Calculated properties

Formula; Space group; System; Theory; Result
GeSi11C12(010) surface; Pm; -; band alignment (HSE06, as a correction to r2SCAN+rVV10); "HSE06 driving force for photocatalytic H₂ evolution at pH 7 0.88 eV; E(O₂/H₂O) − EV (HSE06, pH 7) 0.97 eV; min(HER margin, OER margin) at pH = 7 (HSE06, most stable surface) 0.88 eV"
NaLa(O2)2; P-1; -; r²SCAN; magnetic moment per atom 0.00 Bohr magnetons per atom
BeCO3; P3121; -; HSE06; theoretical direct band gap 8.18 eV
TiWB2; Cmcm; -; r²SCAN; volume 10.2 A^3/atom
Cs4PtSn9; P4/nmm; -; r2SCAN+rVV10; volume 43.5 A^3/atom
RbCuHfS3; Cmcm; elements: metals; r²SCAN; minimum swap energy ΔE_swap over pairs of unlike atoms 2.21 eV
In2Cr3O12; Ia-3d; -; r²SCAN; magnetic moment per atom 0.00 Bohr magnetons per atom
Zr7W2Ge2C8; P63/mmc; -; r²SCAN; "density 8.08 g/cm3; signed distance to the hull of all other phases (positive above) 73 meV/atom; density of states at the Fermi level 0.20 per eV per atom"